Simulation summary

| Crystal | Space group | System | Method | Remark | Result |
|---|---|---|---|---|---|
| Sc₂ZnAl | Pmma, no. 51 | - | HSE | doubtful: it includes the strain energy of another functional's geometry | formation enthalpy -0.46 eV per atom |
| MgBi2O6 | P-31m | - | GGA-PBEsol | - | lowest zone-centre optic mode frequency (negative when imaginary) 47.69 1/cm |
| Pb₃Ge₅ | Amm2, no. 38 | under biaxial strain of +2.25% in the (010) plane | HSEsol+SOC | - | cell volume per atom 29.3 A^3/atom |
| KBaSF | P4/nmm, no. 129 | - | r²SCAN | - | lowest zone-centre optic mode frequency (negative when imaginary) 46.47 1/cm; average high-frequency dielectric constant 3.397; directionally averaged long-wavelength refractive index 1.843; linear birefringence (e-ray index minus o-ray index) -0.063 |
| Rb2PdCl4 | P4/mmm | - | HSE | - | calculated Eg 3.32 eV |
| Pt₃Cd₂ | C2/m, no. 12 | - | HSE | - | DOS near EF (about ±0.4 eV) 0.418 states/eV per atom |
| Ta₄Nb₃ | I4/mmm, no. 139 | - | mBEEF | - | cell volume per atom 17.4 A^3/atom |
| SrV₂O₆ | C2/m, no. 12 | under biaxial strain of +2.4% in the (010) plane | r²SCAN | - | a-axis length 9.519 Å; b-axis length 3.619 Å; c 7.573 Å; density 3.853 g/cm^3; average nearest-neighbour interatomic distance 1.797 Å; maximum first-shell bond length around strontium 2.519 Å |
| SnGeSi4 | P3m1 | - | HSE | doubtful: it includes the strain energy of another functional's geometry | formation enthalpy 0.11 eV per atom |
| HgGaAlTe₃Se | P1, no. 1 | - | r²SCAN | doubtful | total (electronic + ionic) dielectric constant 13.1 |
| RbScTe₂ | P6₃/mmc, no. 194 | +1.6% biaxial strain in (0001), no Poisson relaxation | GGA-PBEsol | - | strain energy 3.842 meV atom⁻¹; average in-plane normal stress (+ tensile, − compressive) 1.136 GPa |
| ordered GaTe₀.₁₂₅Se₀.₈₇₅ | P3m1, no. 156 | uniaxial strain ∥ [112̄0]: +1.5%, transverse dimensions constant | r²SCAN+D3(BJ) | - | lowest zone-centre optic mode frequency (negative when imaginary) 11.18 1/cm |